According to r²SCAN, substitutional Pb on the Ga site in chromium gallium germanide Cr₆GaGe (Pm3̄, cubic) (1 in 4) has a mean density of states in a window of roughly ±0.4 eV centred on E_F of 0.729 states/eV per atom.
According to HSE, ordered Hg₀.₂Zn₀.₈Te(1 0 0) surface (I4̄m2, tetragonal) (8.7 Å film) has an ionization potential (IP) of 5.6 eV.
According to r²SCAN, a neutral Mg vacancy in CsMgAgS2 (Cmme) (30-atom cell) (remark: doubtful: the moment doesn't fit the electron count, so bands are partly filled on this k-mesh) has a net μ_spin per cell of 1.667 μB and a largest atomic spin magnetic moment of 0.273 μB.
At the r²SCAN level, substitutional Sn on the Fe site in ε-FeSi (P2₁3, cubic) (1 in 16) shows a cell parameter a of 4.478 Å, a mean dopant–neighbour distance over the 13 closest atoms of 2.669 Å and a relative change in volume per atom of 5.204 %.
According to HSE, CdAl4Sb4S (R3m) has a volume of 29 A^3/atom.
At the mBEEF level, a thin film exposing the (100) face of intermetallic HfTa₂Al₂ (about 11 Å thick (on the ordered crystal's own axes)) shows a mean density of states in a window of roughly ±0.2 eV centred on E_F of 0.898 states/eV per atom.
According to r²SCAN, a neutral Ta monovacancy (next to 4 Ta and 4 Ti) in intermetallic TiTa₃ (P4/mmm, tetragonal) (32-atom cell) has a mean density of states in a window of roughly ±0.4 eV centred on E_F of 1.381 states/eV per atom.
At the r²SCAN level, a two-dimensional crystal of scandium selenide Sc₂Se₃ shows a cell parameter a of 3.878 Å and an out-of-plane distance between the outermost atoms of 6.219 Å.
According to HISS+SOC, ordered CdS₀.₇₅Te₀.₂₅(0 1 0) surface (Cm, monoclinic) (6.4 Å film) has a calculated E_g^dir of 2.960 eV.
According to HSE, substitutional Ir on the Ru site in intermetallic Sc₄RuZnGa₂ (R3̄m, rhombohedral) (1 in 4) has an energy of substitution of -0.7 eV.
According to GAM, a neutral Zn monovacancy (next to 2 Ni and 9 Zn) in intermetallic NiZn₆ (Cmcm, orthorhombic) (28-atom cell) has a mean density of states in a window of roughly ±0.4 eV centred on E_F of 0.311 states/eV per atom.
At the GGA-PBEsol level, the (10-10) surface of SrCeN2 (R-3m) (10.4 Å film) shows a specific surface energy of 1.8 J/m2.